transition-state theory on optB88-vdW//r2SCAN+rVV10 run on methylated amorphous SiO2 (a model of SiOCH), with 2.8 Si-CH3 and 1.4 OH per nm², reaction O-H* + SiH2I2 → O-SiH2I* + HI at a full inhibitor layer of (dimethylamino)trimethylsilane (bound by SiMe3(NMe2) + H* → SiC3H9* + C2H7N; 0.7 per nm²), 1.45 nm² cell, gas at 10 Pa (remark: not checked against measurements; one patch of a glass that a learned potential made; the slab may have a lower form; with estimated vibrations) finished: Arrhenius E_a of the reaction from the adsorbed state at 400 °C = 1.36 eV, lg(k/s⁻¹) for the reaction starting from the adsorbed state, 400 °C = 1.9, log10 of the rate constant of the reverse reaction in s⁻¹ at 400 °C = 3.5, log10 of the first-order rate constant for desorption of the gaseous product in s⁻¹ at 400 °C = 12.9, log10 of the fraction of impinging molecules that react at 400 °C = -10.7